DFT results

| Crystal | Symmetry | System | Functional | Remark | Result |
|---|---|---|---|---|---|
| vacuum-separated ZrO$_{2}$ (100) slab containing 6 cation layers and constructed from the monoclinic structure (space group P21/c) | - | NH groups replacing surface oxygen one for one, 2 per 28 Å² on each face | r2SCAN+rVV10 | not checked against measurements | mean bond length of N bound to 4 cations (inside the film) 2.13 Å; mean Bader charge of N bound to 4 cations (inside the film) -1.66 e |
| reaction HCl* → Cl* + H* on Si-terminated CoSi2(111) precovered with 2.0 Co(Cp) per nm² | - | slab area 1.49 × 10⁻¹⁴ cm² per cell | optB88-vdW//rev-vdW-DF2 | the same calculation in rev-vdW-DF2 missed its lab check on clean surfaces' barriers; the barrier may be too low, as DFT didn't follow the whole path | activation energy (E$_{a}$) relative to the adsorbed reactant state 0.04 eV; reverse activation energy relative to the separately adsorbed products 1.08 eV |
| amorphous form of In$_{2}$O$_{3}$ | - | O atom (bonded to 4 In at 2.10 to 2.26 Å), pristine, quenched model 2 | r2SCAN with semicore states | such values missed their lab check; a learned potential made the glass | ¹⁷O quadrupole coupling constant (C_Q) -2.21 MHz |
| amorphous InGaZnO4 of low density (5.53 g/cm³) | - | In atom (bonded to 5 O; to 6 O without the defect; 2.52 Å from the defect) at an O vacancy (charge +2; the missing O was bonded to 1 In, 2 Ga and 1 Zn; nearest metals Ga at 2.1 Å, Ga at 2.2 Å, In at 2.5 Å, Zn at 2.8 Å and Ga at 3.7 Å) | HSE06 on r2SCAN geometries | such values missed their lab check, which had only other elements; a learned potential made the glass | ¹¹⁵In NQCC (C_Q) 328 MHz |
| bare, distorted (100) surface of cubic TaN | - | surface N atom (bonded to H and 4 Ta; 0.3 Å above the adsorbate-free surface's top heavy atom) beside reacted HCOOH (split into CHO2 (on Ta) and H (on N)), coverage 0.65 × 10¹⁴ cm⁻² | PBEsol ΔSCF on r2SCAN+rVV10 geometries | its lab check passed, but had no case like this; the thin slab distorts; the surface is metastable, as it has a lower form; the slab is probably too thin, so it may be 0.4 eV off; other products may be lower | N 1s binding energy (referenced to the Fermi level, calibrated to one measured line) 398.70 eV; N 1s BE shift from the substrate signal 0.06 eV |
| amorphous HfO$_{2}$ surface with an OH density of 6.7 nm⁻² | - | (cyclopentadienyl)tris(dimethylamido)hafnium adsorbed on a full inhibitor layer of isopropanol (bound by iPrOH + OH* → C3H7O* + H2O; 5.0 per nm²), less one molecule per cell,, 1.19 nm² of surface per supercell | rev-vdW-DF2//r2SCAN+rVV10 | not checked against measurements; one patch of a glass that a learned potential made | adsorption energy for molecular (undissociated) adsorption, negative if favourable -0.63 eV |
| α-cristobalite SiO$_{2}$(101) surface with 4.9 single silanol groups per nm² | - | band of the O-H stretch of hydrogen-bonded OH bonded to Si (the lower in wavenumber of 2 such; one mode per cell) at the reacting site after the step O-H* + Hf(MeCp)2Me(OMe) → O-Hf(MeCp)2(OMe)* + CH4, computational cell 1.6 nm² in area | r2SCAN+rVV10 | not checked against measurements; the product may have lower forms | integrated IR absorption intensity per cell, polarised along the surface normal 53 km/mol |
| oxygen vacancy (V_O) close to the interface of arsenic-terminated In$_{0.5}$Ga$_{0.5}$As(001) with Al$_{2}$O$_{3}$ | - | 5.2 Å into the amorphous Al2O3 from interface 1, the upper As-terminated (001) face of In0.5Ga0.5As against Al2O3, total charge +1, reaction: H in the O vacancy → the vacancy + H on a nearby anion | r²SCAN | one path at one site in one model; not checked against measurements | forward reaction barrier 3.21 eV |
| Σ21 (4-21)[11-2] symmetric tilt grain boundary in bcc W | - | - | PBEsol + Landauer transport | the same calculation in r2SCAN missed its lab check | RA product 1.37 fΩ m²; electron reflection coefficient R (mean) 56.0 %; area-normalised Landauer conductance, G/A 0.4095 ×10¹⁵ S/m² |
| Kr–Kr pair (neutral atoms, isolated) | - | lowest-energy electronic solution found, vs. two non-interacting atoms | scalar-relativistic r2SCAN | this method missed its lab check on noble gases' repulsion below 80 eV | energy relative to the separated atoms at R = 2.2 Å 4.660 eV; energy relative to the separated atoms at R = 2.4 Å 2.488 eV; energy relative to the separated atoms at R = 2.6 Å 1.295 eV; energy relative to the separated atoms at R = 2.8 Å 0.653 eV; energy relative to the separated atoms at R = 3 Å 0.315 eV; energy relative to the separated atoms at R = 3.25 Å 0.115 eV |
| Rh grown pseudomorphically on Au(110) | - | - | r2SCAN+rVV10 | - | in-plane biaxial strain relative to the film's own bulk fcc (110) (positive = tensile) 8.2 % |
| transition state of the gas-phase reaction Al(CH3CH(CH3)O)(CH3)2 + cyclo[OSiH2OSiH2OSiH2] → Al(OSiH2OSiH2OSiH2CH3)(CH3CH(CH3)O)(CH3) | - | singlet path; second reactant: a molecular model of a siloxane ring of three Si; surface modeled: silica | ωB97X-D3(BJ) | - | unsigned imaginary frequency ν$_{i}$ 173 cm-1; r(Al–Si) for the extra bond linking the two reactants 2.83 Å; Mayer bond order of the additional Al–Si bond between the two reactants 0.13; overall charge on the first reactant's atoms by Hirshfeld (stockholder) partitioning 0.08 e |
| orthorhombic NiSi | Pnma | F diffusing interstitially, via a kick-out step in which F replaces a lattice Si atom | PBEsol on rescaled r2SCAN geometries | not checked against measurements | migration barrier for 3D diffusion without ZPE correction 0.65 eV; 3D diffusion barrier with r2SCAN zero-point correction 0.62 eV |
| wet-etch step in which aqueous HF$_{2}$⁻ breaks the Ge-H bond of SiGe (modeled as the cluster Ge(SiH$_{3}$)$_{2}$(OH)-H) | - | explicit solvation by 3 extra waters, 1 molar etchant, direct channel, not via an adduct | B3LYP-D4/C-PCM | this method missed its lab check; ωB97M-V's barriers for Ge and SiGe are far above those from measured etch rates | ΔG(lower → upper point) at T = 25 °C using the barrier-determining pair from ωB97M-V 115.1 kJ mol⁻¹ |
| HF$_{2}$⁻-mediated Ti–O bond scission in the TiO$_{2}$ model cluster Ti(OH)$_{3}$-OTi(OH)$_{3}$ in water | - | pathway with the entering group first bound to the metal, at 1 M etchant with 3 more explicit waters | ωB97M-V/C-PCM//B3LYP-D4 | this method missed its lab check; includes the metal's uptake of water; the metal may hold too few waters; forms with a further bridge, which can be much lower, were left out | G(INT3) − G(separated reactants) at 25 °C with the bond intact and a new non-water group bound to the metal -26.2 kJ mol⁻¹; relative Gibbs energy of TS4 (Ti-O bond breaking, 25 °C, separated reactants set to zero) -13.0 kJ mol⁻¹; ΔG$_{PC}$ relative to isolated reactants (T = 25 °C) -24.8 kJ mol⁻¹ |
| clean C54-TiSi$_{2}$(001) surface | - | reaction BuPO3H2 → O2P(OH)Bu* + H* (by O-H scission; BuPO3H2 = butylphosphonic acid), 1.57 nm² of surface per supercell | RPBE//r2SCAN+rVV10 | not checked against measurements; other bonds change too; the slab has a lower form | E(adsorbed products) − E(separated reactants) -1.05 eV |